Calculated properties

| compound | system | functional | remark | result |
|---|---|---|---|---|
| adatom of carbon on the NbSi2(10-12) surface terminated by silicon atoms | C areal density 1.0 nm⁻², minimum-energy site | BEEF-vdW on rescaled rev-vdW-DF2 geometries | the same calculation in rev-vdW-DF2 missed its lab check on pure metals | C adsorption energy relative to gas-phase CH4 − 2 H2 (negative = exothermic) 1.89 eV |
| AlMe3 adsorbed on α-cristobalite SiO2(101) with 4.9 Si-CH3 per nm² | molecular adsorption, coverage 0.61 nm⁻² | rev-vdW-DF2//r2SCAN+rVV10 | not checked against measurements | energy of adsorption from one-half of an isolated hexamethyldialuminum molecule 0.08 eV |
| AlMe3 adsorbed on bare monoclinic HfO2(001) | coverage 0.95 per nm², intact | rev-vdW-DF2//r2SCAN+rVV10 | not checked against measurements; the surface is metastable, as it has a lower form; at best metastable, as a reacted form is lower in r2SCAN+rVV10 | energy of adsorption from one-half of an isolated hexamethyldialuminum molecule -1.54 eV |
| bare GaAs (001) face with the α variant of the centered 4×4 reconstruction | reaction GaCH3(g) → GaCH3* (adsorption of a growth species), in-plane supercell area 1.28 nm² | HSE06-D3(BJ)//r2SCAN+rVV10 | not checked against measurements; a bond of the slab itself opens | reaction energy for adsorption (negative if exothermic) -2.43 eV |
| TMA/MgO(100) (clean surface) | molecular adsorption, coverage 0.71 nm⁻² | RPBE-D3//r2SCAN+rVV10 | not checked against measurements | energy of adsorption from one-half of an isolated hexamethyldialuminum molecule -1.56 eV |
| AlCl3 adsorbed on Si(100)-(2×1), with one Br on each dimer atom | coverage 0.85 per nm², intact | ωB97M-V//r2SCAN+rVV10 | not checked against measurements | adsorption energy relative to ½ Al2Cl6 0.13 eV |
| adsorbed H atom on the Mo(110) surface | H areal density 1.8 nm⁻², minimum-energy site | rev-vdW-DF2 | this method missed its lab check on pure metals | dissociative adsorption energy of gaseous H2 per H atom (negative for exothermic adsorption) -0.71 eV |
| clean GaN(000-1) with a 2×2 Ga-adatom reconstruction | reaction AlCH3(g) → AlCH3* (adsorption of a growth species), in-plane supercell area 1.05 nm² | r2SCAN+rVV10 | not checked against measurements; a bond of the slab itself opens | reaction energy for adsorption (negative if exothermic) -5.32 eV |